DFT results

stishovite (SiO2) (space group P42/mnm) by GGA-PBE → ΔHf -2.5 eV per atom [expt.: formation enthalpy -874.4 kJ/mol, or -3.0207 eV/atom (stishovite, 298 K)]
La2BiAlO6 (space group P4/mmm) by GGA-PBE (remark: doubtful: it includes the strain energy of another functional's geometry) → ΔHf -2.3 eV per atom
VTaSe4 (space group P-6m2) by PBE+D3(BJ) → ΔHf -0.8 eV per atom
MoP (space group P-6m2) by SevenNet-l3i5 (machine-learned potential) → ΔHf -0.7 eV per atom
B2AsSb (space group P3m1) by PET-OMat-S+D3(BJ) (machine-learned potential) → ΔHf 0.3 eV per atom
Ga2SeS (space group R3m) by PBE+D3 → ΔHf -0.7 eV per atom
Ba2OI2 (space group Ibam) by MACE-MPA-0+D3(BJ) (machine-learned potential) → ΔHf -2.5 eV per atom
RuNbS4 (space group P-6m2) by DFT-LDA → ΔHf -0.8 eV per atom